low-density amorphous structure of InGaZnO4 at 5.53 grams per cubic centimetre, In atom (neighbours O at 2.10, 2.11, 2.12, 2.12 and 2.30 Å; nearest metal Zn at 2.93 Å), defect-free, melt-quenched sample 7 by LAK ΔSCF on r2SCAN geometries (remark: not checked against measurements; a learned potential made the glass) => indium 3d core-level binding energy minus its mean value in the film without defects 0.31 eV